DFT results

Crystal; Space group; Case; Theory; Remark; E_surf [J/m^2]; measured
Pt2Mo-type Ni₂V; Immm, orthorhombic; (001) surface, film 11.1 angstroms in thickness; LDA; -; 3.27; -
Rh₂O₃ (rhodium sesquioxide); R3̄c, rhombohedral; (0001) surface, film 4.7 angstroms in thickness; WC; -; 1.47; -
In; Im-3m; (001) surface, 5.6 Å film; PBEsol; -; 0.54; In (phase not stated): mean surface energy 0.674 J/m² (high temperature, printed temperature unit doubtful)
rutile-type silicon dioxide; -; (100) surface, film 4.2 angstroms in thickness; PBEsol; -; 1.25; SiO2 (phase not stated): mean surface energy 0.287 J/m² (surface free energy in vacuo)
rock-salt MgSe; Fm-3m; (001) surface, 10.9 Å film; LDA; -; 0.46; -
ordered GaP₀.₅Sb₀.₅; P3m1, trigonal; (112̄0) surface, film 6.1 angstroms in thickness; PBE; doubtful: it includes the strain energy of another functional's geometry; 0.42; -
AlGa₂SbAs₂; Imm2, orthorhombic; (100) surface, film 8.3 angstroms in thickness; RPBE; doubtful: it includes the strain energy of another functional's geometry; 0.45; -
Na₄OBr₂; I4/mmm, tetragonal; (001) surface, film 7.3 angstroms in thickness; PBE; -; 0.18; -